Calculated properties

At the rev-vdW-DF2 level, an ordered monolayer of the thiol C2H6S (R-SH → RS* + ½ H2, R = ethyl) on bare Ni(111) surface (packing density 5.5 molecules/nm², 2 per supercell) (remark: this kind of calculation missed its lab check) shows a monolayer thickness d between the uppermost atoms of the uncoated substrate and of the molecules, neglecting H of 4.2 angstrom. At the rev-vdW-DF2//r2SCAN+rVV10 level, the reaction GeH2(g) + Cl* → GeH2Cl* (insertion in a surface bond) at a surface Si atom on Cl-terminated Si(110) (A = 1.25 nm² per surface cell) (remark: not checked against measurements; includes the strain of a crowded layer) shows an E_ads before reaction (negative = bound) of -0.44 eV and a ΔE_rxn from the separated reactants to the product of -0.13 eV. At the HSE06-D3//r2SCAN+rVV10 level, iPrOH adsorbed on chlorinated monoclinic HfO2(-111), with 2.3 terminal Cl and 6.9 bridging Cl per nm² (associative (non-dissociative) adsorption at 0.76 nm⁻²) (remark: not checked against measurements) shows an adsorption energy (negative if bound) of -0.63 eV. According to DFT (LDA), wurtzite-type ZnO with cadmium substituted on 8.33% of the cation sites (0 GPa, Zn44Cd4O48 quasirandom supercell, single configuration) (remark: not checked against measurements) has a cell length a of 3.218 angstrom and a unit-cell parameter c of 5.190 angstrom. At the PBEsol + defect scattering theory level, rhenium substituting for silicon in CoSi (space group P213) (remark: not checked against measurements; only the initial slope, as a whole at.% may add far less; may not be converged with the cell's size) shows a specific residual resistivity (dilute limit) of 441 μΩ cm per at.%. At the transition-state theory on ωB97M-V//r2SCAN+rVV10 level, the reaction O-H* + ZrCl4 → O-ZrCl3* + HCl on a-SiO2 slab with 4.1 surface OH per nm² (surface cell area 1.45 nm², p = 10 Pa) (remark: r2SCAN+rVV10 missed its lab check on sticking probabilities; one patch of a glass that a learned potential made; the slab has a lower form) shows an Arrhenius activation energy E_a with the adsorbed state as initial state, T = 250 °C of 0.61 eV, a log10(k/s⁻¹) from the adsorbed state at 250 °C of 6.7, a decadic logarithm of the reverse reaction rate constant, k in s⁻¹, at 250 °C of 8.7 and a decadic logarithm of the reaction probability per incident molecule at 250 °C of 0.0. At the DFT-r2SCAN level, cubic ReO3 (space group Pm-3m) (at the r2SCAN equilibrium geometry) shows a Sharvin conductance per unit area through the (001) plane of 0.495 ×10¹⁵ S/m², a Sharvin conductance per unit area through the (110) plane of 0.588 ×10¹⁵ S/m² and a Sharvin conductance per unit area through the (111) plane of 0.618 ×10¹⁵ S/m². At the RPBE//rev-vdW-DF2 level, the dissociation of adsorbed SiN into adsorbed N and Si on Mo(321) (remark: not checked against measurements) shows a ΔE_rxn (species adsorbed separately) of -0.59 eV.